First-principles data

1. Ti (P6_3/mmc), P hopping between interstitial positions: PBEsol on rescaled r²SCAN geometries (remark: not checked against measurements; reaching this path from the most stable site may cost more) migration barrier for diffusion within the (001) plane (without zero-point energy) 0.48 eV, migration barrier for diffusion within the (001) plane (with zero-point energy from r2SCAN) 0.45 eV